[r²SCAN+U] Rb₃UCl₇ (space group Cm): Nv at room temperature = 1.1e+21 cm^-3, E(VB) − E(VB−1) in the spin channel of the valence-band maximum = 0.08 eV, energy offset to the valence-band maximum of the other spin channel = 0.41 eV
[r²SCAN+rVV10] HgPuH₂Cl₈ (space group P1̄): Nv at room temperature = 3.6e+20 cm^-3, E(VB) − E(VB−1) in the spin channel of the valence-band maximum = 0.00 eV, energy offset to the valence-band maximum of the other spin channel = 0.30 eV